First-principles data

r2SCAN run on TaNb(PO4)3 [R3c] finished: density of states effective mass for electrons = 5.6 m_e, effective conduction band density of states (300 K) = 3.3e+20 cm⁻³, spacing of the two lowest conduction bands in the spin channel of the CBM = 0.00 eV, exchange splitting between the conduction band minima of the two spin channels = 0.24 eV, m_h* = 4.5 m_e, hole density-of-states effective mass = 2.5 m_e
r2SCAN+U run on Na7Fe3O8 [P-1] finished: density of states effective mass for electrons = 0.63 m_e, effective conduction band density of states (300 K) = 1.2e+19 cm⁻³, spacing of the two lowest conduction bands in the spin channel of the CBM = 0.25 eV, hole density-of-states effective mass = 15 m_e, effective DOS N_v (T = 300 K) = 1.5e+21 cm⁻³, energy separation to the next valence band of the same spin = 0.06 eV
r2SCAN run on K2BaNpO5 [Immm] finished: density of states effective mass for electrons = 7.1 m_e, effective conduction band density of states (300 K) = 4.8e+20 cm⁻³, spacing of the two lowest conduction bands in the spin channel of the CBM = 0.01 eV, hole density-of-states effective mass = 27 m_e, effective DOS N_v (T = 300 K) = 3.5e+21 cm⁻³, energy separation to the next valence band of the same spin = 0.61 eV
r2SCAN run on KVO2(SO4) [P212121] finished: density of states effective mass for electrons = 9.6 m_e, effective conduction band density of states (300 K) = 7.5e+20 cm⁻³, CB1–CB2 separation = 0.00 eV, m_h* = 37 m_e, hole density-of-states effective mass = 27 m_e, effective DOS N_v (T = 300 K) = 3.5e+21 cm⁻³
r2SCAN+U run on Cs₂TlNiOF₅ [No. 107] finished: density of states effective mass for electrons = 0.65 m_e, effective conduction band density of states (300 K) = 1.3e+19 cm⁻³, spacing of the two lowest conduction bands in the spin channel of the CBM = 0.92 eV, m_h* = 2.8 m_e, hole density-of-states effective mass = 11 m_e, effective DOS N_v (T = 300 K) = 8.9e+20 cm⁻³
r2SCAN+rVV10 run on C₁₈H₁₀N₄ [No. 15] finished: density of states effective mass for electrons = 3.4 m_e, effective conduction band density of states (300 K) = 1.6e+20 cm⁻³, CB1–CB2 separation = 0.26 eV, m_h* = 4.4 m_e, hole density-of-states effective mass = 3.8 m_e, effective DOS N_v (T = 300 K) = 1.9e+20 cm⁻³
r2SCAN run on K₃PtO₂ [No. 58] finished: density of states effective mass for electrons = 24 m_e, effective conduction band density of states (300 K) = 3e+21 cm⁻³, spacing of the two lowest conduction bands in the spin channel of the CBM = 0.00 eV, m_h* = 25 m_e, hole density-of-states effective mass = 15 m_e, effective DOS N_v (T = 300 K) = 1.4e+21 cm⁻³
r2SCAN run on LiAcIrO₅ [No. 15] finished: density of states effective mass for electrons = 2.8 m_e, effective conduction band density of states (300 K) = 1.1e+20 cm⁻³, spacing of the two lowest conduction bands in the spin channel of the CBM = 0.00 eV, m_h* = 2.5 m_e, hole density-of-states effective mass = 2.5 m_e, effective DOS N_v (T = 300 K) = 1e+20 cm⁻³
r2SCAN+rVV10 run on C₈H₁₀O₈ [No. 14] finished: density of states effective mass for electrons = 6.6 m_e, effective conduction band density of states (300 K) = 4.3e+20 cm⁻³, CB1–CB2 separation = 0.00 eV, m_h* = 12 m_e, hole density-of-states effective mass = 17 m_e, effective DOS N_v (T = 300 K) = 1.7e+21 cm⁻³
r2SCAN+U run on Ba3ScMo2O9 [Cm] finished: density of states effective mass for electrons = 5.3 m_e, effective conduction band density of states (300 K) = 3.1e+20 cm⁻³, spacing of the two lowest conduction bands in the spin channel of the CBM = 0.02 eV, m_h* = 1.8 m_e, hole density-of-states effective mass = 3.5 m_e, effective DOS N_v (T = 300 K) = 1.7e+20 cm⁻³
r2SCAN+rVV10 run on Sr₄EuCl₁₀ [No. 139] finished: density of states effective mass for electrons = 0.70 m_e, effective conduction band density of states (300 K) = 1.5e+19 cm⁻³, spacing of the two lowest conduction bands in the spin channel of the CBM = 0.07 eV, exchange splitting between the conduction band minima of the two spin channels = 0.24 eV, hole density-of-states effective mass = 10 m_e, effective DOS N_v (T = 300 K) = 8.4e+20 cm⁻³
r2SCAN+rVV10 run on Cs₂SiSe₂S [No. 12] finished: density of states effective mass for electrons = 1.9 m_e, effective conduction band density of states (300 K) = 6.4e+19 cm⁻³, CB1–CB2 separation = 0.30 eV, m_h* = 3.4 m_e, hole density-of-states effective mass = 3.9 m_e, effective DOS N_v (T = 300 K) = 1.9e+20 cm⁻³
r2SCAN+rVV10 run on C₆H₁₀ [No. 2] finished: density of states effective mass for electrons = 7.0 m_e, effective conduction band density of states (300 K) = 4.7e+20 cm⁻³, CB1–CB2 separation = 0.18 eV, m_h* = 4.2 m_e, hole density-of-states effective mass = 8.0 m_e, effective DOS N_v (T = 300 K) = 5.7e+20 cm⁻³
r2SCAN run on HgZnS2 [P-4m2] finished: density of states effective mass for electrons = 0.12 m_e, effective conduction band density of states (300 K) = 1e+18 cm⁻³, CB1–CB2 separation = 3.00 eV, m_h* = 0.65 m_e, hole density-of-states effective mass = 1.3 m_e, effective DOS N_v (T = 300 K) = 3.6e+19 cm⁻³
r2SCAN+rVV10 run on Cs₄TiS₄ [No. 137] finished: density of states effective mass for electrons = 13 m_e, effective conduction band density of states (300 K) = 1.2e+21 cm⁻³, CB1–CB2 separation = 0.00 eV, m_h* = 2.2 m_e, hole density-of-states effective mass = 6.7 m_e, effective DOS N_v (T = 300 K) = 4.4e+20 cm⁻³
r2SCAN+rVV10 run on BaCa₂SnBr₈ [No. 10] finished: density of states effective mass for electrons = 3.4 m_e, effective conduction band density of states (300 K) = 1.5e+20 cm⁻³, CB1–CB2 separation = 0.09 eV, m_h* = 1.3 m_e, hole density-of-states effective mass = 1.4 m_e, effective DOS N_v (T = 300 K) = 4.3e+19 cm⁻³